According to OFR2, cadmium silicon phosphide chalcopyrite (+1.5% biaxial strain in the (001) plane) has a hole mass (harmonic mean over directions) of 0.278 m_e, an energy relative to the unstrained cell of 2.719 meV/atom and a mean in-plane stress, positive in tension of 1.420 GPa. Experimentally, unstrained CdSiP2 (chalcopyrite, I-42d) has a hole mass of 0.7 m_e.